[RPBE//rev-vdW-DF2] reaction CHC* → CH* + C* on N-terminated ε-TaN(10-11) (remark: not checked against measurements): reaction energy (each species adsorbed separately) = -0.05 eV